Within LAK on r²SCAN geometries, an O atom (bonded to 2 In, 1 Ga and 1 Zn; 2.52 Å from the defect) at an O vacancy holding two H (charge +2; as one H on metal and a hydroxyl; the missing O was bonded to 2 In, 1 Ga and 1 Zn; nearest metals In at 2.0 Å, In at 2.2 Å, Ga at 2.2 Å, Zn at 2.9 Å and Ga at 3.4 Å) in amorphous In-Ga-Zn-O (In:Ga:Zn = 3:1:2) (remark: such values missed their lab check; a learned potential made the glass) is found to have a ¹⁷O quadrupolar coupling constant C_Q of -2.02 MHz.

Substitutional Re solute on the Zr site at the (0001) deformation fault (I2) in hexagonal zirconium [P6_3/mmc, no. 194] was studied in DFT (r2SCAN) (remark: this method missed its lab check; a lower structure may be missing; may be too low, as whole planes slid), where its change in fault energy per 1% of sites, estimated for a dilute random solid solution equals -14.8 mJ/m².

Within HSE06-D3(BJ)//r²SCAN+rVV10, the etch step (*Ge)2(*GeH)GeH + HBr(g) → (*Ge)2(*GeH)GeBr + H2(g) (HBr replacing H) on Ge(100)-(2×1), with one H on each dimer atom (1.28 nm² cell) (remark: its k-points omit Γ, so the gap may be too wide) is found to have a calculated thin-slab energy gap before the reaction step, taking surface states into account of 1.74 eV, a pre-reaction highest occupied energy level of the slab with respect to vacuum of -5.11 eV, a lowest unoccupied level of the slab relative to the vacuum level before reaction of -3.36 eV, a calculated electronic gap of the thin slab model at the TS geometry, counting surface states of 1.68 eV, a calculated thin-slab band gap including surface states after the reaction step and removal of any gaseous product of 1.75 eV and an E_HOMO of the reacted slab (E_vac = 0, any gas product removed) of -5.41 eV.

the interfacial nitrogen interstitial in coincidence-matched tetragonal WSi2(110)/3C-SiC(111) with the SiC slab terminated by Si (one impurity atom per 0.71 nm², near-coincidence match of 4:9 surface cells, in-plane rotation 0.2°, misfit accommodated by straining SiC -1.7% and -2.5%) was studied in RPBE (remark: not checked against measurements; an idealized interface, with no sites tried inside the SiC), where its E_seg at the most stable site, relative to a bulk WSi2 interstitial site (negative = bound) equals -3.63 eV.

A vacancy of O next to interstitial H in HfZrO4 [Pc] (an ordered alloy, in its lowest form at each charge) was studied in DFT (r2SCAN) (remark: the supercell may bias an open shell's anisotropy; not checked against measurements), where its strain derivative of the defect formation energy, dE_f/dε, for biaxial tension in the (001) plane, q = -2, E_F at the VBM equals 78 meV/% and its slope of defect formation energy vs. tensile strain, uniaxial stress along [100], charge -2, Fermi level at the valence band edge equals 55 meV/%.

Within PBE0-D3(BJ)//ωB97X-D3(BJ), the gas-phase dissociative electron attachment e⁻ + ZrCl(OMe)2 → ZrCl(OMe) + OCH3⁻ (remark: not checked against measurements; a ground state's spin is unsure) is found to have a thermodynamic threshold (T = 0 K) of 3.65 eV.

A gallium-on-zirconium substitution (Ga_Zr) in monoclinic zirconium oxide (charge state -1, free-carrier scattering neglected, defect concentration 1 × 10²⁰ cm⁻³, directionally averaged) was studied in HSE06 (partly with r²SCAN force constants) + T-matrix and Boltzmann transport (remark: the same calculation in r2SCAN missed its lab check on dopants that give free carriers; the defect's scattering is probably a little low; the host's anharmonic force constants fit less well than usual), where its phonon thermal conductivity k_ph at 300 K for a Casimir length of 20 nm equals 4.59 W/(m·K), its phonon thermal conductivity k_ph at 300 K for a Casimir length of 100 nm equals 6.57 W/(m·K) and its phonon thermal conductivity k_ph at 300 K for a Casimir length of 1000 nm equals 8.71 W/(m·K).

Within rev-vdW-DF2, substitutional Al at the Co site 3.8 Å below the Si-terminated CoSi2(111) surface (remark: this method missed its lab check on pure metals; the thin clean slab is slightly more stable with its upper planes slid) is found to have a reaction energy for substituting Al for Co, consuming solid Al and forming ferromagnetic solid Co of 2.41 eV.